DFT results

At the r2SCAN+rVV10 level, NaAg2CeCl8 (P2/m) shows a conduction-band density-of-states effective mass of 7.6 m_e, an electron effective density of states (Nc) at 300 K of 5.3e+20 per cm³, a ΔE to next CB (same spin) of 0.35 eV, a hole eff. mass of 4.2 m_e, a density-of-states mass m$_d$* for holes of 6.5 m_e and a N$_V$ (300 K) of 4.2e+20 per cm³. At the DFT-r2SCAN level, Cs3Rb2NpO6 (C2/m) shows a conduction-band density-of-states effective mass of 35 m_e, an electron effective density of states (Nc) at 300 K of 5.2e+21 per cm³, an energy separation between the two lowest conduction bands of 0.89 eV, a hole eff. mass of 2.7 m_e, a density-of-states mass m$_d$* for holes of 5.7 m_e and a N$_V$ (300 K) of 3.4e+20 per cm³.